According to PBE0-D3(BJ), gaseous SbCl2(OMe) has a permanent electric dipole moment of 1.58 D, an energy of the highest occupied molecular orbital of -8.49 eV, a theoretical HOMO–LUMO gap of 6.87 eV, an E_ZPE of 115.9 kJ/mol, a S°_298 of 376 J/(mol K) and a harmonic frequency of the strongest IR band of 1087 cm-1.
According to ωB97M-V without VV10//ωB97X-D3(BJ), gaseous Hf(EtCp)(NMe2) (name: (dimethylamido)(ethylcyclopentadienyl)hafnium) (remark: spin-contaminated) has a net dipole moment of 0.85 D.